Calculated properties

r2SCAN run on Lu3Pt3AlSi2 (space group P-62m) finished: theoretical energy band gap = 0.00 eV
HSE06 run on MoH₂S₂ (space group P6̄m2) finished: theoretical energy band gap = 1.99 eV